First-principles data

r2SCAN meta-GGA predicts that Al3Rh (space group Cmcm) has an energy of formation of -0.7 eV per atom.
r2SCAN meta-GGA gives Au2B2STe2Se (space group C2) an energy of formation of 0.1 eV per atom.
DFT (PBEsol) predicts that Ti7VC4 (space group R3m) has an energy of formation of -0.7 eV per atom.
DFT (PBEsol) gives NbSi (space group P213) an energy of formation of -0.5 eV per atom.
In experiments on C2Mo3 (phase not stated), the formation enthalpy is -64 kJ/mol, or -0.133 eV/atom. SCAN predicts that C2Mo3 (space group C2/m) (remark: doubtful: it includes the strain energy of another functional's geometry) has an energy of formation of 0.0 eV per atom.
DFT (PBEsol) predicts that Cu2MgS4Si (space group I-42m) has an energy of formation of -0.8 eV per atom.
r²SCAN+rVV10 predicts that AuHfMnTi (space group P4mm) has an energy of formation of -0.3 eV per atom.
DFT-LDA predicts that Re2S7SeTa2 (space group P3m1) (remark: doubtful: it includes the strain energy of another functional's geometry) has an energy of formation of -0.8 eV per atom.
revTPSS predicts that ordered Sn0.25Ge0.375Si0.375 (space group R3m) (remark: doubtful: it includes the strain energy of another functional's geometry) has an energy of formation of 0.1 eV per atom.
HSE06 hybrid DFT gives Al5Cu3 (space group P-6m2) an energy of formation of -0.1 eV per atom.
r2SCAN meta-GGA gives As5GaIn6Sb2 (space group R3m) an energy of formation of -0.3 eV per atom.
r²SCAN+SOC predicts that MoNb2Ta3 (space group Cmmm) has an energy of formation of -0.1 eV per atom.
r²SCAN+rVV10 predicts that AlGaN6Sc4 (space group Amm2) (remark: doubtful: it includes the strain energy of another functional's geometry) has an energy of formation of -1.7 eV per atom.
SevenNet-0 (machine-learned potential) gives SSeTe4Zr3 (space group P3m1) (remark: doubtful: it includes the strain energy of another functional's geometry) an energy of formation of -1.1 eV per atom.
DFT-LDA gives Pt3S5Te (space group Cm) an energy of formation of -0.5 eV per atom.
HSE06 hybrid DFT gives C3GeMo3Sn (space group Amm2) an energy of formation of 0.6 eV per atom.
r²SCAN-L gives BaMgPd2Al2 (space group P-3m1) an energy of formation of -0.6 eV per atom.
Measurements on AlAsO4 (P3121) find a formation enthalpy of -1431.1 kJ/mol (298.15 K). r²SCAN+D4 predicts that AlAsO4 (space group I41/amd) (remark: doubtful: it includes the strain energy of another functional's geometry) has an energy of formation of -2.0 eV per atom.
r²SCAN+SOC predicts that MoNbSi (space group Fmmm) has an energy of formation of -0.5 eV per atom.
r²SCAN+rVV10 predicts that ordered ZnZr0.5Ti0.5 (space group P4mm) has an energy of formation of -0.2 eV per atom.
BEEF-vdW predicts that Al3AsIn3N5 (space group P3m1) (remark: doubtful: it includes the strain energy of another functional's geometry) has an energy of formation of -0.4 eV per atom.
RPA@r²SCAN predicts that IrTi (space group Cmmm) has an energy of formation of -0.9 eV per atom.
r²SCAN-L gives Ir5V3 (space group Amm2) (remark: doubtful: it includes the strain energy of another functional's geometry) an energy of formation of -0.5 eV per atom.
mBEEF predicts that LaSiTa (space group P4/nmm) has an energy of formation of -0.5 eV per atom.